Crystal & Symmetry & Functional & Result & experiment \\
\hline
hexagonal Lu$_{6}$MnPb$_{2}$ & #189 & r²SCAN & density 10.57 g/cm³; cohesive energy 4.23 eV/atom; states at Fermi level 0.519 per eV per atom & - \\
tetragonal Sr$_{2}$HfZrO$_{6}$ & #87 & r²SCAN & net magnetic moment 0.00 μB/atom & - \\
tetragonal bismuthyl iodide & #129 & r2SCAN+D3 & density 7.91 g/cm³; energy above competing phases -39 meV/atom & density = 7.92 g/cm³ (tetragonal, 298 K) \\
hexagonal Ca$_{3}$MnN$_{3}$H & #176 & r²SCAN & formation energy -0.96 eV/atom & - \\